At the VASP (PBEsol with hybrid band edges) level, as-grown Ge:B (B concentration 10^20.21 cm⁻³, growth at 450 °C) (remark: in holes, at the solubility limit) shows a log10 of the doping limit per cm³ of 17.44.
At the r2SCAN+U level, FeAsO₄ in I4̄, tetragonal shows a theoretical band gap of 3.36 eV.
At the DFT (r2SCAN) level, β-LiRhO₂ shows a formation energy of -1.42 eV per atom.
At the r2SCAN+rVV10 level, LaMgGeSb in P4/nmm, tetragonal shows a density of 5.81 g/cm³, a cohesive energy of 4.01 eV/atom and a states at Fermi level of 0.292 per eV per atom.
At the hybrid DFT (HSE06) level, InTiSBr₅ in P1̄, triclinic shows a theoretical least direct gap of 2.69 eV.
At the r2SCAN+rVV10 level, the (101̄4) surface of barium palladium oxide (Ba₃PdO) in R3̄c, rhombohedral shows a work function of 2.45 eV.
According to r2SCAN+rVV10, CdThTeO₆ in P312, trigonal has a volume of 14.0 Å³ per atom.
At the r2SCAN+rVV10 level, antiperovskite Yb3SnO in Pm-3m shows a net magnetic moment of 0.00 μB per atom.
According to r2SCAN+rVV10, La₂C₂Cl in C2/c, monoclinic has a formation energy of -1.19 eV per atom.
At the DFT code (PBEsol) level, Si: silicon with 1 As added and 3 Si removed, in charge state −2, structure 36c629 shows an energy from the start of 0.00 eV.
At the hybrid DFT (HSE06) level, rubidium palladium bromide (Rb₂PdBr₄) in I4/mmm, tetragonal shows a theoretical least direct gap of 2.76 eV.
At the DFT (r2SCAN) level, tetragonal BaO₂ shows a net magnetic moment of 0.00 μB per atom.